Relaxed structures from a DFT study of the reaction Si-O-H* + LaCp3 → Si-O-La(C5H5)2* + CpH (next cycle's ligand exchange; following O-H* + SiCl4 → O-SiCl3* + HCl and then O-SiCl3* + H2O → O-SiCl2(OH)* + HCl and then O-SiCl2(OH)* + H2O → O-SiCl(OH)2* + HCl and then O-SiCl(OH)2* + H2O → O-Si(OH)3* + HCl; the grafted Si is bonded to one O of the surface) on α-cristobalite SiO2(101) with 4.9 single silanols per nm²

They can include metastable forms, forms that only their symmetry keeps from distorting, and reference structures, such as a clean host or a free molecule. Many lattices were held, and may come from another functional. Learned potentials proposed many of the starting structures, and made any amorphous part.

A slab (10 C, 27 H, 1 La, 67 O and 33 Si atoms), relaxed in r2SCAN+rVV10 with the first 40 atoms held:
138
Lattice="12.8567 0 0 -2.0524 12.6918 0 0 0 27.5" pbc="T T F"
H 7.08 2.814 6
H 3.353 5.987 6
H -0.375 9.16 6
H 8.755 12.333 6
H 1.73 0.184 6.474
H 10.859 3.357 6.474
H 7.132 6.53 6.474
H 3.405 9.703 6.474
O 5.86 1.102 7.332
O 2.133 4.275 7.332
O 11.262 7.448 7.332
O 7.535 10.621 7.332
Si 6.589 2.542 7.355
Si 2.862 5.715 7.355
Si -0.866 8.888 7.355
Si 8.264 12.061 7.355
Si 2.254 0.294 7.843
O 9.266 0.518 7.774
Si 11.383 3.467 7.843
O 5.539 3.691 7.774
Si 7.656 6.64 7.843
O 1.812 6.864 7.774
Si 3.929 9.813 7.843
O 10.942 10.037 7.774
O 0 2.816 7.898
O 9.129 5.989 7.898
O 5.402 9.162 7.898
O 1.675 12.335 7.898
Si 5.232 0.017 8.345
O 2.383 1.84 8.29
Si 1.505 3.19 8.345
O 11.512 5.013 8.29
Si 10.634 6.363 8.345
O 7.785 8.186 8.29
Si 6.907 9.536 8.345
O 4.058 11.358 8.29
O 7.806 2.577 8.414
O 4.078 5.75 8.414
O 0.351 8.923 8.414
O 9.48 12.096 8.414
Si 5.378 4.895 8.843
Si 10.776 11.242 8.845
Si 9.103 1.718 8.854
O 10.41 2.669 8.867
O 6.682 5.847 8.866
Si 1.652 8.064 8.852
O 2.951 9.026 8.866
O -0.768 12.185 8.867
O 5.242 0.616 9.849
O 1.555 3.787 9.845
O 10.679 6.991 9.833
O 6.946 10.192 9.818
O 8.873 1.148 10.348
O 5.173 4.32 10.336
O 1.487 7.468 10.344
O 10.529 10.668 10.33
O 5.568 8.448 11.189
Si 4.693 0.395 11.347
O 0.259 2.055 11.345
Si 0.964 3.503 11.321
O 9.393 5.207 11.258
Si 10.11 6.655 11.303
Si 6.344 9.864 11.272
O 1.863 11.675 11.442
O 3.692 1.595 11.745
O -0.084 4.683 11.666
O 9.004 7.766 11.71
O 5.306 11.022 11.707
Si 9.494 1.27 11.842
Si 5.793 4.503 11.817
Si -1.742 10.799 11.828
O 10.964 0.626 11.875
O 7.248 3.825 11.907
Si 2.022 7.638 11.863
O -0.263 10.148 11.86
O 3.508 7.026 12.044
O 5.939 6.061 12.23
O 9.592 2.804 12.336
Si 5.048 7.407 12.321
O 2.127 9.199 12.273
O -1.619 12.319 12.349
O 5.929 0.438 12.395
Si 12.446 1.03 12.43
O 2.16 3.596 12.417
Si 8.764 4.187 12.352
O 11.29 6.702 12.402
O 7.538 9.84 12.361
Si 1.216 10.524 12.372
O 8.525 0.439 12.847
Si 3.501 2.802 12.808
O 4.791 3.764 12.842
Si -0.252 5.833 12.799
O 1.011 6.846 12.835
Si 8.845 8.972 12.769
O 10.144 9.929 12.789
Si 5.15 12.216 12.782
O 5.23 8.099 13.791
O 12.434 1.641 13.896
O 8.86 4.792 13.851
O 1.162 10.987 13.915
H 8.761 5.737 14.008
H 8.517 11.527 14.114
H 6.101 7.989 14.194
O 8.585 8.285 14.226
O 3.307 2.228 14.329
H -0.582 4.223 14.298
O -0.4 5.171 14.265
O 4.815 11.598 14.264
H 5.082 10.684 14.421
H 4.08 1.791 14.728
H 2.288 1.064 14.913
H 8.77 8.865 14.982
H 3.332 12.26 15.13
H 10.67 10.287 15.199
C 8.757 11.447 15.167
Si 1.13 11.796 15.308
O 1.987 0.231 15.369
O 2.503 12.656 15.463
C 9.884 10.8 15.739
La 12.45 0.866 16.048
H 7.097 12.598 16.103
C 8.017 12.037 16.218
H 1.043 3.981 16.292
H 11.218 4.061 16.392
H 0.95 9.847 16.397
O 0.789 10.784 16.524
C 0.416 3.408 16.964
C 11.86 3.444 17.01
C 9.827 10.989 17.141
C 8.675 11.747 17.436
H 10.546 10.612 17.858
C 0.86 2.505 17.959
C 11.433 2.564 18.032
H 1.893 2.265 18.184
H 10.407 2.385 18.328
H 8.348 12.05 18.422
C -0.275 1.988 18.623
H 12.588 1.284 19.445

A slab (10 C, 27 H, 1 La, 67 O and 33 Si atoms), relaxed in r2SCAN+rVV10 with the first 40 atoms held:
138
Lattice="12.8567 0 0 -2.0524 12.6918 0 0 0 27.5" pbc="T T F"
H 7.08 2.814 6
H 3.353 5.987 6
H -0.375 9.16 6
H 8.755 12.333 6
H 1.73 0.184 6.474
H 10.859 3.357 6.474
H 7.132 6.53 6.474
H 3.405 9.703 6.474
O 5.86 1.102 7.332
O 2.133 4.275 7.332
O 11.262 7.448 7.332
O 7.535 10.621 7.332
Si 6.589 2.542 7.355
Si 2.862 5.715 7.355
Si -0.866 8.888 7.355
Si 8.264 12.061 7.355
Si 2.254 0.294 7.843
O 9.266 0.518 7.774
Si 11.383 3.467 7.843
O 5.539 3.691 7.774
Si 7.656 6.64 7.843
O 1.812 6.864 7.774
Si 3.929 9.813 7.843
O 10.942 10.037 7.774
O 0 2.816 7.898
O 9.129 5.989 7.898
O 5.402 9.162 7.898
O 1.675 12.335 7.898
Si 5.232 0.017 8.345
O 2.383 1.84 8.29
Si 1.505 3.19 8.345
O 11.512 5.013 8.29
Si 10.634 6.363 8.345
O 7.785 8.186 8.29
Si 6.907 9.536 8.345
O 4.058 11.358 8.29
O 7.806 2.577 8.414
O 4.078 5.75 8.414
O 0.351 8.923 8.414
O 9.48 12.096 8.414
Si 9.105 1.722 8.842
Si 5.382 4.895 8.845
O 10.41 2.672 8.866
O 6.68 5.853 8.863
Si 1.648 8.061 8.854
O 2.95 9.021 8.868
Si 10.775 11.239 8.856
O -0.769 12.184 8.867
O 1.565 3.8 9.838
O 10.705 7.031 9.807
O 6.903 10.178 9.833
O 5.234 0.605 9.856
O 8.874 1.155 10.332
O 5.229 4.297 10.336
O 1.454 7.449 10.337
O 10.53 10.687 10.354
O 9.291 5.307 11.162
Si 10.048 6.736 11.24
Si 4.637 0.401 11.34
O 0.227 2.074 11.301
Si 0.936 3.52 11.296
O 5.449 8.555 11.282
Si 6.285 9.937 11.304
O 1.783 11.69 11.422
O -0.122 4.704 11.607
O 8.996 7.905 11.585
O 3.654 1.633 11.7
O 5.32 11.163 11.727
Si 9.486 1.361 11.814
Si 5.77 4.557 11.839
O 10.933 0.678 11.913
Si 1.96 7.623 11.866
Si 11.059 10.829 11.877
O -0.325 10.17 11.965
O 7.234 3.92 12.082
O 3.438 7.009 12.067
O 9.638 2.92 12.21
O 5.887 6.129 12.168
O 2.06 9.19 12.244
Si 8.785 4.284 12.317
O 5.828 0.436 12.439
Si 12.428 1.085 12.427
O 2.104 3.611 12.423
O 11.207 6.737 12.368
Si 4.964 7.445 12.365
O 7.477 9.895 12.396
Si 1.186 10.534 12.386
O -1.665 12.359 12.376
Si -0.351 5.841 12.735
O 8.459 0.642 12.836
Si 3.463 2.823 12.784
O 4.732 3.814 12.827
O 0.931 6.824 12.832
Si 8.779 9.005 12.752
O 10.058 9.994 12.845
Si 5.135 12.342 12.817
O 9.01 4.99 13.774
O 12.466 1.753 13.87
O 5.088 8.015 13.875
O 1.26 10.997 13.925
H 8.338 11.839 13.971
H 9.927 4.975 14.094
O -0.73 5.114 14.146
H 8.684 7.31 14.204
H 5.975 8.169 14.223
O 8.465 8.25 14.158
O 3.275 2.225 14.295
H -0.427 4.2 14.258
O 4.911 11.803 14.344
H 4.047 1.785 14.698
H 2.252 1.031 14.854
H 5.712 11.733 14.888
C 8.372 11.911 15.05
H 3.355 12.376 15.15
O 1.966 0.192 15.306
Si 1.165 11.818 15.305
O 4.555 0.04 15.474
H 9.092 0.965 15.469
H 9.756 10.262 15.62
C 9.736 0.176 15.841
H 1.293 3.957 15.909
C 9.135 11.098 15.917
La 12.453 0.945 16.014
H 11.537 4.235 16.509
H 1.207 9.948 16.542
O 0.824 10.827 16.537
C 0.756 3.439 16.694
C 12.238 3.575 17.003
C 8.914 11.544 17.242
C 8.017 12.632 17.196
H 2.353 2.209 17.639
C 1.317 2.521 17.608
H 9.692 0.49 18.048
C 11.955 2.744 18.111
H 9.339 11.107 18.137
C 0.293 2.092 18.485
H 10.996 2.65 18.603
H 0.41 1.398 19.309

A slab (10 C, 27 H, 1 La, 67 O and 33 Si atoms), relaxed in r2SCAN+rVV10 with the first 40 atoms held:
138
Lattice="12.8567 0 0 -2.0524 12.6918 0 0 0 27.5" pbc="T T F"
H 7.08 2.814 6
H 3.353 5.987 6
H -0.375 9.16 6
H 8.755 12.333 6
H 1.73 0.184 6.474
H 10.859 3.357 6.474
H 7.132 6.53 6.474
H 3.405 9.703 6.474
O 5.86 1.102 7.332
O 2.133 4.275 7.332
O 11.262 7.448 7.332
O 7.535 10.621 7.332
Si 6.589 2.542 7.355
Si 2.862 5.715 7.355
Si -0.866 8.888 7.355
Si 8.264 12.061 7.355
Si 2.254 0.294 7.843
O 9.266 0.518 7.774
Si 11.383 3.467 7.843
O 5.539 3.691 7.774
Si 7.656 6.64 7.843
O 1.812 6.864 7.774
Si 3.929 9.813 7.843
O 10.942 10.037 7.774
O 0 2.816 7.898
O 9.129 5.989 7.898
O 5.402 9.162 7.898
O 1.675 12.335 7.898
Si 5.232 0.017 8.345
O 2.383 1.84 8.29
Si 1.505 3.19 8.345
O 11.512 5.013 8.29
Si 10.634 6.363 8.345
O 7.785 8.186 8.29
Si 6.907 9.536 8.345
O 4.058 11.358 8.29
O 7.806 2.577 8.414
O 4.078 5.75 8.414
O 0.351 8.923 8.414
O 9.48 12.096 8.414
Si 9.105 1.722 8.842
Si 5.382 4.895 8.845
O 10.41 2.672 8.866
O 6.68 5.854 8.864
Si 1.648 8.061 8.854
O 2.95 9.021 8.867
Si 10.775 11.239 8.857
O -0.769 12.185 8.867
O 1.565 3.8 9.837
O 10.702 7.032 9.806
O 6.902 10.177 9.833
O 5.236 0.606 9.855
O 8.874 1.155 10.332
O 5.23 4.297 10.336
O 1.453 7.446 10.336
O 10.534 10.689 10.356
O 9.288 5.311 11.165
Si 10.046 6.739 11.241
Si 4.636 0.399 11.338
O 0.226 2.074 11.298
Si 0.935 3.52 11.294
O 5.448 8.555 11.285
Si 6.284 9.938 11.305
O 1.783 11.688 11.413
O -0.123 4.704 11.604
O 8.996 7.91 11.588
O 3.652 1.631 11.698
O 5.319 11.164 11.726
Si 9.485 1.362 11.813
Si 5.77 4.556 11.839
O 10.932 0.678 11.914
Si 1.959 7.62 11.865
Si 11.06 10.833 11.882
O -0.324 10.173 11.976
O 7.233 3.92 12.083
O 3.438 7.007 12.067
O 9.639 2.922 12.207
O 5.887 6.128 12.167
O 2.06 9.187 12.241
Si 8.785 4.285 12.318
O 5.824 0.434 12.44
Si 12.427 1.087 12.427
O 2.102 3.609 12.423
O 11.207 6.739 12.366
Si 4.963 7.443 12.366
O 7.476 9.899 12.397
Si 1.191 10.535 12.384
O -1.665 12.362 12.38
Si -0.354 5.84 12.733
O 8.456 0.645 12.835
Si 3.462 2.822 12.782
O 4.731 3.813 12.825
O 0.931 6.821 12.832
Si 8.778 9.011 12.755
O 10.057 9.999 12.848
Si 5.134 12.344 12.816
O 9.011 4.987 13.777
O 12.466 1.76 13.867
O 5.087 8.01 13.878
O 1.285 11.003 13.92
H 8.329 11.853 13.998
H 9.929 4.974 14.094
O -0.737 5.111 14.141
H 8.687 7.319 14.212
H 5.975 8.163 14.224
O 8.461 8.258 14.161
O 3.277 2.22 14.292
H -0.439 4.195 14.25
O 4.913 11.805 14.344
H 4.052 1.783 14.693
H 2.264 1.023 14.848
H 5.715 11.735 14.886
C 8.37 11.934 15.076
H 3.37 12.386 15.147
O 1.978 0.184 15.302
Si 1.185 11.817 15.304
O 4.57 0.046 15.475
H 9.11 1.005 15.487
H 9.738 10.275 15.651
H 1.301 3.975 15.83
C 9.751 0.215 15.863
C 9.13 11.121 15.946
La 12.478 0.958 16.014
H 11.566 4.244 16.525
O 0.848 10.824 16.534
C 0.796 3.46 16.638
H 1.269 9.962 16.562
C -0.567 3.591 16.997
C 8.039 12.68 17.218
C 8.925 11.582 17.267
H 2.433 2.243 17.527
C 1.395 2.551 17.536
H 9.727 0.55 18.067
C 12.053 2.767 18.121
H 9.351 11.15 18.164
C 0.408 2.123 18.454
H 11.114 2.671 18.65
H 0.559 1.435 19.278

A slab (10 C, 27 H, 1 La, 67 O and 33 Si atoms), relaxed in r2SCAN+rVV10 with the first 40 atoms held:
138
Lattice="12.8567 0 0 -2.0524 12.6918 0 0 0 27.5" pbc="T T F"
H 7.08 2.814 6
H 3.353 5.987 6
H -0.375 9.16 6
H 8.755 12.333 6
H 1.73 0.184 6.474
H 10.859 3.357 6.474
H 7.132 6.53 6.474
H 3.405 9.703 6.474
O 5.86 1.102 7.332
O 2.133 4.275 7.332
O 11.262 7.448 7.332
O 7.535 10.621 7.332
Si 6.589 2.542 7.355
Si 2.862 5.715 7.355
Si -0.866 8.888 7.355
Si 8.264 12.061 7.355
Si 2.254 0.294 7.843
O 9.266 0.518 7.774
Si 11.383 3.467 7.843
O 5.539 3.691 7.774
Si 7.656 6.64 7.843
O 1.812 6.864 7.774
Si 3.929 9.813 7.843
O 10.942 10.037 7.774
O 0 2.816 7.898
O 9.129 5.989 7.898
O 5.402 9.162 7.898
O 1.675 12.335 7.898
Si 5.232 0.017 8.345
O 2.383 1.84 8.29
Si 1.505 3.19 8.345
O 11.512 5.013 8.29
Si 10.634 6.363 8.345
O 7.785 8.186 8.29
Si 6.907 9.536 8.345
O 4.058 11.358 8.29
O 7.806 2.577 8.414
O 4.078 5.75 8.414
O 0.351 8.923 8.414
O 9.48 12.096 8.414
Si 9.104 1.722 8.841
Si 5.377 4.896 8.846
Si 10.773 11.235 8.849
O 10.41 2.672 8.87
O 6.685 5.845 8.866
Si 1.653 8.066 8.856
O 2.954 9.025 8.865
O -0.775 12.187 8.87
O 1.531 3.796 9.844
O 10.687 6.981 9.836
O 6.976 10.199 9.812
O 5.237 0.618 9.851
O 8.867 1.142 10.327
O 5.165 4.333 10.342
O 10.524 10.625 10.323
O 1.497 7.491 10.358
O 5.627 8.417 11.162
Si 4.667 0.38 11.344
Si 0.981 3.552 11.344
O 9.404 5.251 11.328
Si 10.126 6.697 11.319
Si 6.36 9.853 11.252
O 0.233 2.121 11.394
O 1.807 11.678 11.392
O 5.275 10.987 11.643
O -0.059 4.732 11.719
O 9.051 7.85 11.682
O 10.967 0.639 11.842
Si 9.493 1.272 11.81
O 3.7 1.59 11.776
Si 5.784 4.506 11.827
Si 11.112 10.768 11.822
O 7.249 3.832 11.886
Si 2.038 7.688 11.876
O -0.276 10.101 11.881
O 3.525 7.077 12.052
O -1.582 12.319 12.235
O 9.587 2.803 12.314
O 5.927 6.057 12.26
Si 5.071 7.424 12.323
O 2.141 9.247 12.287
O 5.91 0.371 12.397
Si 12.462 0.988 12.364
O 2.202 3.627 12.4
Si 8.756 4.191 12.358
O 11.312 6.762 12.41
O 7.525 9.891 12.37
Si 1.193 10.554 12.386
Si 5.164 12.179 12.714
O 8.52 0.422 12.789
Si -0.231 5.901 12.833
Si 8.827 9.018 12.777
O 10.116 9.992 12.84
Si 3.507 2.792 12.853
O 4.815 3.742 12.859
O 1.036 6.902 12.86
O 8.827 4.865 13.836
O 5.266 8.175 13.765
O 12.438 1.502 13.898
O 1.142 11.076 13.894
H 6.973 2.366 14.012
H 6.155 8.111 14.146
O 8.44 8.371 14.222
H 4.974 10.538 14.244
O 4.988 11.508 14.215
O -0.376 5.304 14.326
O 3.257 2.262 14.357
H 12.076 4.44 14.438
H 0.082 0.934 14.513
H 8.867 7.54 14.459
H 8.505 4.303 14.559
H 3.862 1.6 14.78
H 1.983 1.098 14.923
C 7.199 2.379 15.072
O 1.67 0.203 15.163
H 9.251 1.492 15.182
Si 0.925 11.907 15.287
O 4.271 0.116 15.588
C 8.39 1.908 15.691
H 5.35 3.272 15.934
C 6.332 2.844 16.088
H 0.372 9.936 16.191
La 6.402 0.015 16.403
H 3.953 9.292 16.36
H 6.541 10.034 16.534
O 0.655 10.812 16.461
C 8.249 2.079 17.084
C 4.375 9.979 17.086
C 5.735 10.366 17.178
C 6.976 2.647 17.331
H 8.991 1.832 17.833
C 3.667 10.616 18.129
H 6.58 2.92 18.301
H 2.605 10.527 18.316
C 5.867 11.243 18.275
H 6.786 11.702 18.616
C 4.588 11.405 18.859
H 4.361 12 19.736

A slab (10 C, 27 H, 1 La, 67 O and 33 Si atoms), relaxed in r2SCAN+rVV10 with the first 40 atoms held:
138
Lattice="12.8567 0 0 -2.0524 12.6918 0 0 0 27.5" pbc="T T F"
H 7.08 2.814 6
H 3.353 5.987 6
H -0.375 9.16 6
H 8.755 12.333 6
H 1.73 0.184 6.474
H 10.859 3.357 6.474
H 7.132 6.53 6.474
H 3.405 9.703 6.474
O 5.86 1.102 7.332
O 2.133 4.275 7.332
O 11.262 7.448 7.332
O 7.535 10.621 7.332
Si 6.589 2.542 7.355
Si 2.862 5.715 7.355
Si -0.866 8.888 7.355
Si 8.264 12.061 7.355
Si 2.254 0.294 7.843
O 9.266 0.518 7.774
Si 11.383 3.467 7.843
O 5.539 3.691 7.774
Si 7.656 6.64 7.843
O 1.812 6.864 7.774
Si 3.929 9.813 7.843
O 10.942 10.037 7.774
O 0 2.816 7.898
O 9.129 5.989 7.898
O 5.402 9.162 7.898
O 1.675 12.335 7.898
Si 5.232 0.017 8.345
O 2.383 1.84 8.29
Si 1.505 3.19 8.345
O 11.512 5.013 8.29
Si 10.634 6.363 8.345
O 7.785 8.186 8.29
Si 6.907 9.536 8.345
O 4.058 11.358 8.29
O 7.806 2.577 8.414
O 4.078 5.75 8.414
O 0.351 8.923 8.414
O 9.48 12.096 8.414
Si 5.382 4.897 8.848
Si 1.649 8.066 8.847
Si 10.775 11.238 8.844
Si 9.104 1.717 8.851
O 10.409 2.671 8.866
O 6.682 5.852 8.864
O 2.953 9.021 8.869
O -0.772 12.189 8.87
O 1.578 3.804 9.834
O 10.66 7.002 9.831
O 6.956 10.188 9.819
O 5.214 0.614 9.852
O 8.901 1.126 10.34
O 5.213 4.333 10.348
O 1.436 7.469 10.332
O 10.535 10.645 10.323
O 5.533 8.52 11.23
O 0.179 2.13 11.298
Si 0.949 3.547 11.291
O 9.319 5.306 11.294
Si 10.054 6.745 11.305
Si 6.341 9.92 11.282
Si 4.667 0.422 11.358
O 1.84 11.7 11.484
O -0.097 4.74 11.595
O 3.67 1.633 11.745
O 9.035 7.926 11.701
O 5.319 11.116 11.652
Si 9.485 1.31 11.841
Si 1.993 7.639 11.839
Si -1.73 10.807 11.816
Si 5.767 4.564 11.855
O -0.265 10.134 11.884
O 10.956 0.658 11.957
O 7.219 3.893 12.046
O 3.467 6.999 11.975
O 9.614 2.869 12.229
O 5.886 6.126 12.247
O -1.559 12.362 12.225
Si 12.48 1.026 12.345
Si 4.983 7.461 12.321
O 2.117 9.196 12.258
O 5.91 0.487 12.394
O 2.101 3.61 12.426
Si 8.76 4.236 12.38
O 11.257 6.757 12.397
O 7.51 9.919 12.392
Si 1.212 10.53 12.406
Si -0.299 5.863 12.737
Si 3.464 2.832 12.822
O 4.722 3.834 12.838
O 0.981 6.852 12.834
Si 8.829 9.085 12.825
O 10.13 10.06 12.842
Si 5.14 12.27 12.768
O 8.493 0.53 12.854
O 5.097 8.24 13.744
O -0.236 1.639 13.847
O 8.871 4.818 13.886
O 1.17 10.935 13.956
H -0.321 4.207 14.24
H 9.747 5.032 14.227
O -0.583 5.134 14.17
O 4.818 11.595 14.224
O 3.265 2.287 14.336
O 8.561 8.499 14.299
H 5.059 10.663 14.313
H 0.197 1.049 14.485
H 4.711 7.838 14.533
H -1.131 8.132 14.577
H 2.519 8.515 14.615
H 3.98 1.72 14.703
H 2.172 1.066 14.892
H 9.315 8.398 14.896
H 3.267 12.386 15.053
O 1.876 0.196 15.237
O 4.485 0.112 15.331
Si 1.088 11.852 15.307
H 1.397 6.189 15.37
C 2.633 8.033 15.578
C 11.42 8.21 15.615
H 10.869 10.364 15.786
C 2.021 6.821 15.987
C 10.96 9.391 16.25
H 11.678 6.133 16.377
C 11.397 7.159 16.57
O 0.965 10.881 16.565
C 3.372 8.542 16.674
H 3.938 9.466 16.685
C 2.369 6.595 17.335
La 0.646 8.857 17.299
C 10.683 9.077 17.597
C 3.2 7.658 17.762
C 10.948 7.697 17.792
H 2.077 5.737 17.929
H 10.297 9.763 18.342
H 10.797 7.143 18.71
H 3.659 7.754 18.739
